## HfO2 (Pca21), F on O's site, in its lowest form at each charge
r²SCAN results
remark: not checked against measurements
relaxation volume ΔV_rel of the +1 charge state, Fermi energy at the valence band edge: 0.4 Å3
relaxation volume ΔV_rel of the +1 charge state, Fermi energy at the conduction band edge: 2.2 Å3
∂E^f/∂ε_biax, (001) plane, tensile ε > 0, q = +1, EF = VBM: -7 meV/%
∂E_form/∂ε for [100] uniaxial loading with free lateral relaxation, tensile strain positive, charge +1, Fermi energy at the VBM: -21 meV/%

## InGaZnO4 (IGZO) (P2/m), Li–Li complex (LiZn–LiZn), cation-ordered supercell, global-minimum configuration found per charge state
DD-r2SCAN results
remark: the pair may not be bound; not checked against measurements
relaxation volume ΔV_rel of the -2 charge state, Fermi energy at the valence band edge: -5.8 Å3
relaxation volume ΔV_rel of the -2 charge state, Fermi energy at the conduction band edge: -13.2 Å3
∂E^f/∂ε_biax, (001) plane, tensile ε > 0, q = -2, EF = VBM: -110 meV/%
∂E_form/∂ε for [100] uniaxial loading with free lateral relaxation, tensile strain positive, charge -2, Fermi energy at the VBM: -21 meV/%